Formula	Symmetry	Case	Method	Remark	Result	observed
In4Ga3As7	R3m, no. 160	-	PET-OMat-S (machine-learned potential)	-	formation energy -0.3 eV/atom	-
ordered TiSnS2.5Se1.5	Pm, no. 6	-2.4% uniaxial strain along [100]	rev-vdW-DF2	-	volume 22 Å³/atom	-
LaB6	Pm-3m, no. 221	at 8 GPa	LDA	without LO-TO splitting	highest zone-center phonon 1364 cm-1	LaB6 (Pm-3m) at ambient pressure: highest zone-centre phonon = 1242 cm⁻¹ (A1g mode, Raman)
Cs2PdI6	I4/mmm	+1% biaxial strain in the (001) plane, other dimensions held	PBEsol	without LO-TO splitting	highest zone-center phonon 210 cm-1	-
In4GaB3N8	P3m1, no. 156	-	PET-OMAD-S (machine-learned potential)	-	formation energy 0.0 eV/atom	-
MnIr2Au	Pmm2	-	PBE	not the ground state	magnetic moment 0.8 μB/atom	-
MoRe	Cmmm, no. 65	-	PBE	-	volume 15 Å³/atom	-
Sc2AlN3	I4/mmm, no. 139	+1.2% biaxial strain in the (110) plane	PET-OMat-S+D3(BJ) (machine-learned potential)	-	lowest optical phonon at the zone centre (negative if imaginary) -52.87 cm⁻¹	-